{"formula": "O6Sn2Ti", "sg": "P-31m, No. 162", "case": "lattice parameters set to ZrSn2O6 values", "xc": "HSE06 hybrid DFT", "calculated Eg [eV]": 3.5}